| Crystal | Symmetry | Case | Functional | Remark | Ionisation energy [eV] | experiment |
|---|---|---|---|---|---|---|
| (010)-oriented ordered Ga0.5Al0.5Sb surface | #26 | film thickness 7.5 Å | HSE06@PBE | - | 5.00 | - |
| ordered Mg0.5Zn0.5O | - | (11-20) slab, ~8 Å slab cut parallel to {110} of the cubic parent structure, with Cu occupying the outermost Zn sites | PBEsol | - | 4.77 | - |
| Rb2CaH4 | - | (001) slab, roughly 15 Å in thickness, outermost H sites occupied by Br | rev-vdW-DF2 | - | 6.01 | - |
| ZnAs | Pbca | (010) surface, 11.0 Å film | SCAN | - | 4.94 | - |
| (110)-oriented B3 MgO surface | - | film thickness 16.3 Å | HSE06+D3(BJ) | - | 6.66 | MgO (Fm-3m): ionisation energy 6.7 eV (MIES) |
| (110)-oriented MgTe surface | #225 | film thickness 4.2 Å | PBEsol+D3(BJ) | - | 4.99 | - |
| BiSb3S3Te3 | Cm | sheet, 1 layer | PBE+D3(BJ) | doubtful | 5.80 | - |
| Li2TiF6 | P42/mnm | (001) surface, 4.5 Å film | PBE | - | 8.42 | - |
| MgCdS2 | R-3m | (11-20) surface, 15.2 Å film | HSE06@PBE | - | 5.79 | - |
| 1T-SnSe2 | P-3m1 | sheet, 3 layers | HSEsol | - | 6.48 | - |
| (11-20)-oriented ordered Hg0.5Cd0.5Se0.5Te0.5 surface | #160 | film thickness 9.1 Å | PBE | - | 5.31 | - |
| Si2GeN4 | P21/m | (010) surface, 7.4 Å film | PBE | - | 5.80 | - |